| Formula | System | Theory | Ga–Cl Wiberg bond index |
|---|---|---|---|
| aqueous [GaCl6]³⁻ | octahedral, singlet | ωB97M-V/SMD//B3LYP-D4 with no outer waters | 0.55 |